Simulation summary

PBEsol on HSE06 geometries gives Tc on Ga's site in β-Ga2O3 (space group C2/m) (charge +1, spin 3/2, on the Ga site with 6 O at a mean 2.00 Å, about Cs symmetry, nucleus: O with 2 Ga at 1.86 to 1.99 Å and 1 Tc at 1.97 Å, 1.97 Å from the atom with the most spin, mean of 2 alike) an isotropic hyperfine parameter a for ¹⁷O of -1.24 MHz, a ¹⁷O anisotropic HFCC A$_{aniso}$ (A∥ = A$_{iso}$ + 2A_aniso) of -3.92 MHz, an e²qQ/h for ¹⁷O of 4.59 MHz and a N↑ − N↓ in the atom's Voronoi cell of 0.130 electrons. r2SCAN on HSE06 geometries gives Y$_{Al}$–Ge$_{Al}$ in alpha-alumina (charge 0, spin 1/2, about C3 symmetry, nucleus: O with 4 Al at 1.86 to 2.00 Å, 4.73 Å from the atom with the most spin, mean of 3 alike) (remark: this charge is never the stable one; in a test radical the isotropic part was over 25% off the all-electron value) an isotropic hyperfine parameter a for ¹⁷O of -4.66 MHz and a ¹⁷O anisotropic HFCC A$_{aniso}$ (A∥ = A$_{iso}$ + 2A_aniso) of -0.64 MHz. r2SCAN on HSE06 geometries predicts that Sc$_{Hf}$–C$_{O}$ in ordered Hf$_{0.5}$Zr$_{0.5}$O$_2$ (space group No. 7) (polar orthorhombic phase, Hf and Zr in alternate (001) planes, charge +2, spin 1/2, on the O site with 1 Hf and 2 Zr at a mean 2.11 Å, about C1 symmetry, nucleus: O with 2 Zr at 2.12 to 2.26 Å, 1 Sc at 2.15 Å and 1 Hf at 2.20 Å, 2.68 Å from the atom with the most spin) (remark: in a test radical the isotropic part was over 25% off the all-electron value) has an isotropic hyperfine parameter a for ¹⁷O of -10.8 MHz and a ¹⁷O anisotropic HFCC A$_{aniso}$ (A∥ = A$_{iso}$ + 2A_aniso) of -2.56 MHz. r2SCAN on HSE06 geometries gives Ag$_{Ti}$ in rutile titanium dioxide (space group No. 136) (charge -2, spin 1/2, about C2h symmetry, nucleus: O with 2 Ti at 1.85 Å and 1 Ag at 2.12 Å, 2.12 Å from the atom with the most spin, mean of 2 alike) (remark: in a test radical the isotropic part was over 25% off the all-electron value) an isotropic hyperfine parameter a for ¹⁷O of -35.8 MHz and a ¹⁷O anisotropic HFCC A$_{aniso}$ (A∥ = A$_{iso}$ + 2A_aniso) of -6.88 MHz. PBEsol on HSE06 geometries predicts that Nb on Zr's site next to Y on Zr's site in monoclinic ZrO2 (space group P21/c) (charge +1, spin 1/2, about C1 symmetry, nucleus: O with 3 Zr at 2.07 to 2.19 Å, 2.68 Å from the atom with the most spin) has an isotropic hyperfine parameter a for ¹⁷O of -6.74 MHz, a ¹⁷O anisotropic HFCC A$_{aniso}$ (A∥ = A$_{iso}$ + 2A_aniso) of -14.2 MHz, an e²qQ/h for ¹⁷O of 1.12 MHz and a N↑ − N↓ in the atom's Voronoi cell of 0.092 electrons. PBEsol on HSE06 geometries predicts that W$_{Hf}$–Lu$_{Hf}$ in m-hafnium oxide (charge 0, spin 1/2, about C1 symmetry, nucleus: O with 1 W at 2.12 Å and 3 Hf at 2.17 to 2.27 Å, 2.12 Å from the atom with the most spin) has an isotropic hyperfine parameter a for ¹⁷O of 0.33 MHz, a ¹⁷O anisotropic HFCC A$_{aniso}$ (A∥ = A$_{iso}$ + 2A_aniso) of -4.94 MHz, an e²qQ/h for ¹⁷O of -2.19 MHz and a N↑ − N↓ in the atom's Voronoi cell of 0.042 electrons. PBEsol on HSE06 geometries predicts that Si on Hf's site next to a vacancy of O in HfSiO4 (space group I41/amd) (charge -1, spin 1/2, about C1 symmetry, nucleus: O with 1 Si at 1.61 Å and 1 Hf at 2.16 Å, 2.38 Å from the atom with the most spin) has an isotropic hyperfine parameter a for ¹⁷O of -85.5 MHz, a ¹⁷O anisotropic HFCC A$_{aniso}$ (A∥ = A$_{iso}$ + 2A_aniso) of -8.19 MHz, an e²qQ/h for ¹⁷O of 2.66 MHz and a N↑ − N↓ in the atom's Voronoi cell of 0.069 electrons. DD-PBE0 on HSE06 geometries predicts that Na$_{Zn}$–Cu$_{Zn}$ in wurtzite zinc oxide (charge 0, spin 1, about Cs symmetry, nucleus: O with 1 Cu at 1.89 Å and 3 Zn at 2.02 to 2.04 Å, 1.89 Å from the atom with the most spin, mean of 2 alike) has an isotropic hyperfine parameter a for ¹⁷O of -23.8 MHz, a ¹⁷O anisotropic HFCC A$_{aniso}$ (A∥ = A$_{iso}$ + 2A_aniso) of -18.9 MHz, an e²qQ/h for ¹⁷O of -4.59 MHz and a N↑ − N↓ in the atom's Voronoi cell of 0.245 electrons. HSE06 gives N$_{O}$–N$_{O}$ in C-type yttrium oxide (charge +2, spin 1, about C2 symmetry, nucleus: O with 4 Y at 2.17 to 2.36 Å, 4.66 Å from the atom with the most spin, mean of 2 alike) an isotropic hyperfine parameter a for ¹⁷O of -1.10 MHz, a ¹⁷O anisotropic HFCC A$_{aniso}$ (A∥ = A$_{iso}$ + 2A_aniso) of -0.40 MHz, an e²qQ/h for ¹⁷O of -0.78 MHz, a quadrupole asymmetry parameter of 0.65, a N↑ − N↓ in the atom's Voronoi cell of 0.005 electrons and a N$_p$↑ − N$_p$↓ in the atom's PAW sphere of 0.004 electrons. r2SCAN on HSE06 geometries gives O$_{N}$–B$_{Si}$ in sinoite (disilicon dinitride oxide) (charge +1, spin 1/2, about C1 symmetry, nucleus: O with 1 B at 1.35 Å and 1 Si at 1.66 Å, 2.47 Å from the atom with the most spin) (remark: in a test radical the isotropic part was over 25% off the all-electron value) an isotropic hyperfine parameter a for ¹⁷O of -9.03 MHz and a ¹⁷O anisotropic HFCC A$_{aniso}$ (A∥ = A$_{iso}$ + 2A_aniso) of -6.69 MHz. PBEsol on HSE06 geometries gives F$_{O}$–F$_{O}$ in alpha-quartz germanium dioxide (charge -1, spin 1/2, about C1 symmetry, nucleus: O with 2 Ge at 1.72 to 1.82 Å, 4.06 Å from the atom with the most spin) (remark: this charge is never the stable one) an isotropic hyperfine parameter a for ¹⁷O of -38.8 MHz, a ¹⁷O anisotropic HFCC A$_{aniso}$ (A∥ = A$_{iso}$ + 2A_aniso) of -11.5 MHz, an e²qQ/h for ¹⁷O of -6.23 MHz and a N↑ − N↓ in the atom's Voronoi cell of 0.071 electrons. PBEsol on HSE06 geometries predicts that Cd on Si's site in α-quartz SiO2 (space group P3221) (charge +1, spin 3/2, about C1 symmetry, nucleus: O with 1 Si at 1.67 Å, with the most spin) (remark: a lower, rearranged state exists) has an isotropic hyperfine parameter a for ¹⁷O of -16.9 MHz, a ¹⁷O anisotropic HFCC A$_{aniso}$ (A∥ = A$_{iso}$ + 2A_aniso) of -27.8 MHz, an e²qQ/h for ¹⁷O of -8.49 MHz and a N↑ − N↓ in the atom's Voronoi cell of 0.929 electrons. r2SCAN on HSE06 geometries predicts that N$_{O}$–N$_{O}$ in IGZO (InGaZnO$_4$) (space group No. 10) (Ga and Zn ordered in rows, charge -1, spin 1/2, on the O site with 2 Ga and 2 Zn at a mean 2.03 Å and the O site with 2 Ga and 2 Zn at a mean 2.03 Å, about C1 symmetry, nucleus: O with 1 Ga at 1.84 Å and 2 Zn at 1.92 to 2.02 Å, 2.83 Å from the atom with the most spin) (remark: in a test radical the isotropic part was over 25% off the all-electron value) has an isotropic hyperfine parameter a for ¹⁷O of -11.5 MHz and a ¹⁷O anisotropic HFCC A$_{aniso}$ (A∥ = A$_{iso}$ + 2A_aniso) of -7.74 MHz. PBEsol on HSE06 geometries gives F on O's site next to interstitial H in ZrSiO4 (space group I41/amd) (charge -1, spin 1/2, about C1 symmetry, nucleus: O with 1 Si at 1.61 Å and 2 Zr at 2.19 Å, 2.19 Å from the atom with the most spin, the higher in isotropic coupling's size of 2 such) an isotropic hyperfine parameter a for ¹⁷O of 3.47 MHz, a ¹⁷O anisotropic HFCC A$_{aniso}$ (A∥ = A$_{iso}$ + 2A_aniso) of -0.81 MHz and a N↑ − N↓ in the atom's Voronoi cell of 0.024 electrons. PBEsol on HSE06 geometries predicts that Os on Mg's site in MgO (space group Fm-3m) (charge +3, spin 3/2, about Oh symmetry, nucleus: O with 6 Mg at 2.08 to 2.14 Å, 3.6 Å from the atom with the most spin, mean of 8 alike) has an isotropic hyperfine parameter a for ¹⁷O of -0.65 MHz, a ¹⁷O anisotropic HFCC A$_{aniso}$ (A∥ = A$_{iso}$ + 2A_aniso) of -0.32 MHz, an e²qQ/h for ¹⁷O of -0.09 MHz and a N↑ − N↓ in the atom's Voronoi cell of 0.007 electrons. HSE06 gives Si$_{As}$–O$_{As}$ in cubic gallium arsenide (charge -1, spin 1/2, about C1 symmetry, nucleus: O with 3 Ga at 1.98 to 2.04 Å, part of the defect, 3.05 Å from the atom with the most spin) (remark: this charge is never the stable one) an isotropic hyperfine parameter a for ¹⁷O of -121 MHz, a ¹⁷O anisotropic HFCC A$_{aniso}$ (A∥ = A$_{iso}$ + 2A_aniso) of -6.22 MHz, an e²qQ/h for ¹⁷O of 7.05 MHz, a quadrupole asymmetry parameter of 0.13, a N↑ − N↓ in the atom's Voronoi cell of 0.083 electrons and a spin-up minus spin-down s occupation in the atom's PAW sphere of 0.013 electrons.